DFT results

Compound & Symmetry & System & Functional & Remark & Result \\
\hline
α-quartz germanium dioxide & - & P substitutional on Ge (P_Ge), net spin 1 μB at charge 0 and 0 μB at charge -1 & DD-r2SCAN & one charge is never the lowest (negative U); such values missed their lab check & Franck–Condon relaxation energy in charge state 0 after a vertical transition from charge state -1 1.37 eV; mean number of phonons emitted (Huang–Rhys factor) on relaxing in charge state 0 from the charge -1 geometry 46; effective mode energy in charge state 0, one-dimensional 0/-1 configuration coordinate 25 meV; Franck–Condon relaxation energy in charge state -1 after a vertical transition from charge state 0 1.40 eV; mean number of phonons emitted (Huang–Rhys factor) on relaxing in charge state -1 from the charge 0 geometry 45; effective mode energy in charge state -1, one-dimensional 0/-1 configuration coordinate 27 meV \\
zincite (zinc oxide) & - & Sb substitutional on Zn (Sb_Zn), net spin 0 μB at charge +3 and 1 μB at charge +2, in a metastable form at charge +2 & DD-r2SCAN & one charge is never the lowest (negative U); such values missed their lab check & Franck–Condon relaxation energy in charge state +3 after a vertical transition from charge state +2 1.13 eV; mean number of phonons emitted (Huang–Rhys factor) on relaxing in charge state +3 from the charge +2 geometry 20; effective mode energy in charge state +3, one-dimensional +3/+2 configuration coordinate 55 meV; effective mode energy in charge state +2, one-dimensional +3/+2 configuration coordinate 40 meV; emission linewidth at 0 K for hole capture by the +2 charge state 0.60 eV \\
alpha-quartz SiO2 & P3221 & Zr on Si's site next to Zr on Si's site, net spin 0 μB at charge 0 and 1 μB at charge -1, in a metastable form at charge -1 & DD-r2SCAN & the same atoms are lower as another defect; the pair isn't bound at some charges; such values missed their lab check & Franck–Condon relaxation energy in charge state 0 after a vertical transition from charge state -1 1.53 eV; Franck–Condon relaxation energy in charge state -1 after a vertical transition from charge state 0 1.44 eV \\
corundum (alumina) & - & N substitutional on O (N_O), net spin 1 μB at charge +2 and 0 μB at charge +1 & DFT-HSE06 & the spin is unsure; such values missed their lab check & Franck–Condon relaxation energy in charge state +2 after a vertical transition from charge state +1 1.62 eV; mean number of phonons emitted (Huang–Rhys factor) on relaxing in charge state +2 from the charge +1 geometry 23; effective mode energy in charge state +2, one-dimensional +2/+1 configuration coordinate 63 meV; Franck–Condon relaxation energy in charge state +1 after a vertical transition from charge state +2 1.83 eV; mean number of phonons emitted (Huang–Rhys factor) on relaxing in charge state +1 from the charge +2 geometry 26; effective mode energy in charge state +1, one-dimensional +2/+1 configuration coordinate 63 meV \\